Formula	Symmetry	Method	Lowest zone-center optical phonon frequency (negative if imaginary) [cm⁻¹]
SnGe	#187	DFT-r2SCAN	37.16